Formula & Space group & Functional & Energy relative to the Pna21 phase [meV per atom] \\
\hline
rhombohedral MgSiN$_2$ & No. 166 & PBE+D4 & 244.8 \\
rhombohedral scandium oxide (Sc$_2$O$_3$) & No. 148 & DFT-PBEsol & -3.81 \\
chalcopyrite MgSiP$_2$ & - & PET-OMAD-S (machine-learned potential) & -1.09 \\
alpha-quartz SiO2 & P3221 & DFT-PBE & 9.23 \\
ZnCl2 & R-3m & DFT (LDA) & 10.62 \\